DFT results

When ferroelectric orthorhombic (Pca2_1) HfO2 with 3.12% uncompensated oxygen vacancies (per O site) (single-domain (111)-oriented film, -2% biaxial strain, Hf32O62 supercell, axis 1 along the long axis, axis 3 along the polarization referenced to fluorite) is calculated with PBEsol (remark: not checked against measurements), the second-order elastic constant C44 is 94 GPa, the second-order elastic constant C55 is 102 GPa and the second-order elastic constant C66 is 143 GPa.
We ran LDA on Hf0.5Zr0.5O2 (polar orthorhombic Pca2₁) doped with La on 12.5% of the cation sublattice and charge-balanced by vacancies on 3.12% of O sites (single-domain (111) epitaxial film at +2% in-plane biaxial strain, single Hf14Zr14La4O62 SQS, 1 ∥ long axis, 3 ∥ polarization defined relative to the fluorite phase) (remark: not checked against measurements; the polar phase is strongly distorted) and found that its second-order elastic constant C44 is 68 GPa, its second-order elastic constant C55 is 57 GPa and its second-order elastic constant C66 is 70 GPa.